We ran BEEF-vdW on a Nb-on-Cd substitution (NbCd) in wurtz-stannite Cu2CdSiS4 (on 1 of 4 sublattice sites) and found that its calculated widest gap near the Fermi level is 0.869 eV and its calculated gap between filled and empty levels is 0.158 eV. Measurements on undoped Cu2CdSiS4 (orthorhombic, Pmn21) find a band gap of 2.45 eV. When the BeZnS2(100) surface (No. 33) (t_film = 6.2 Å) is calculated with r2SCAN+D3(BJ), the electron affinity is 2.83 eV.